Q: What does rev-vdW-DF2 give for the surface reaction Al(CH₃)₂Cl_ads → Al(CH₃)Cl_ads + CH₃_ads at the Al-terminated (001) surface of θ-CuAl₂?
A: The Al–C distance in the transition state, breaking bond is 2.71 Å, the imaginary frequency of the transition state (magnitude, rigid slab) is 94 1/cm, the Bader charge on the adsorbate in the transition state (net) is -0.60 e and the ZPVE correction to the forward barrier height is 0.00 eV.

Q: What does rev-vdW-DF2 give for AlH₂(N(CH₃)₃)* on Al-terminated Al₃Ti(110)?
A: The nearest surface Ti distance from adsorbate Al is 2.63 Å, the shortest bond between an Al atom of the adsorbate and an Al atom of the surface is 2.65 Å, the nearest surface Al distance from adsorbate H is 1.83 Å, the d(Al–N) in the adsorbate is 2.09 Å, the d(C–N) in the adsorbate is 1.49 Å and the d(Al–H) in the adsorbate is 1.78 Å.

Q: What does CCSD(T)//ωB97X-D3(BJ) give for the gas-phase dissociative ionization e⁻ + AlH2(NMe3) → AlH2⁺ + NMe3 + 2 e⁻ (remark: not checked against measurements)?
A: The 0 K thermochemical threshold energy is 8.35 eV.

Task: estimate the r2SCAN+rVV10 result for wurtzite ZnO containing 50 at.% beryllium relative to total cations (0 GPa, one Zn₂₄Be₂₄O₄₈ quasirandom supercell, spatially uniform +P to −P switching through P6_3/mmc).
Answer: average anion displacement during polarization switching, measured against the cations 1.154 Å and average effective charge carried by an anion during switching -1.98 e

Task: estimate the optB88-vdW//rev-vdW-DF2 result for HF_ads → F_ads + H_ads on the (321) surface of molybdenum (remark: the same calculation in rev-vdW-DF2 missed its lab check).
Answer: reaction barrier measured from the adsorbed reactant 0.12 eV and TS energy vs. gas-phase reactant -0.44 eV

Q: What does r2SCAN+rVV10 give for the reaction [C4H9S]* + Hf(NEtMe)4 → NEtMe* + [C4H9S]Hf(NEtMe)3* (Hf(NEtMe)4 = tetrakis(ethylmethylamido)hafnium) at a full inhibitor layer of butanethiol (bound by BuSH → C4H9S* + ½ H2; 6.1 per nm²) on clean (111) surface of copper (1.48 nm² surface unit cell) (remark: not checked against measurements; a higher saddle may lie on the way; a surface atom is drawn up, over an unknown barrier; an inhibitor lifts off the surface, over an unknown barrier; from a constrained structure, not a true saddle)?
A: The TS energy relative to separated reactants is 2.18 eV and the reaction barrier from the adsorbed state is 2.75 eV.

Task: estimate the ωB97M-V with measured sublimation enthalpies result for the reaction Pt(MeCp)(CH3)3(g) + H2(g) → Pt(s) + cyclo[C(CH2)CHCHCHCH](g) + 3 CH4(g) (remark: this method missed its lab check).
Answer: heat of reaction at 298 K (ΔH) -2.40 eV

Task: estimate the r2SCAN+rVV10//rev-vdW-DF2 result for the reaction Pt(CH2)(CH3)2(Cp)* → Pt(CH3)2(Cp)* + CH2* on Si-terminated PtSi(011) (axes b < a < c) (remark: the same calculation in rev-vdW-DF2 missed its lab check).
Answer: reaction barrier measured from the adsorbed reactant 1.15 eV

Q: What does r²SCAN give for the double Shockley stacking fault (6,2) on (0001) in SiC in P63mc (4H polytype, Zhdanov numbers counted towards the Si face, under 2% tensile biaxial strain in the plane, repeated every 50 Å) (remark: not checked against measurements)?
A: The theoretical BGN is 0.664 eV, the valence band maximum relative to that of the perfect crystal is 0.014 eV and the ΔEc relative to the perfect crystal (positive = higher in energy) is -0.649 eV.

Task: estimate the PBE0-D3(BJ)//ωB97X-D3(BJ) result for the gas-phase reaction Hf(CH3O)3Cp + cyclo[CH2SiH2CH2SiH2] → Hf(CH2SiH2CH2SiH2(cyclo[CHCHCHCHCH]))(CH3O)3 (second reactant: a molecular model of a carbosilane ring of two Si; surface modeled: a low-k organosilicate) (remark: not checked against measurements).
Answer: enthalpy of reaction at 298 K 31.5 kJ/mol

Q: What does r2SCAN ΔSCF on r2SCAN+rVV10 geometries give for a surface In atom (bonded to 4 O, and to Cl of the adsorbate; 1.1 Å below the adsorbate-free surface's top heavy atom) beside intact adsorbed ZnCl2 on bare non-crystalline InGaZnO₄ (areal coverage of 0.86 per square nanometer) (remark: its lab check passed, but had no case like this; one small patch, and a learned potential made the glass)?
A: The ΔBE(In 3d5/2) vs. the substrate peak is 0.15 eV, the In 3d5/2 initial-state shift vs. the substrate line is 0.05 eV and the core-hole screening contribution to the In 3d5/2 BE shift relative to the substrate signal is 0.10 eV.

Q: What does r2SCAN+rVV10 give for m-HfO₂(1̄11) with 2.3 terminal and 2.3 bridging OH nm⁻², after Br substitution of 4.6 OH nm⁻² (surface unit cell of 1.31 nm²) (remark: from a provisional projection)?
A: The initial-state average ICOHP of the back bonds to O left unbroken, for surface Hf that gains 1 added Br neighbours is -4.22 eV and the mean ICOHP of remaining hafnium–oxygen back bonds after the modification at surface Hf attached to 1 added Br is -4.42 eV.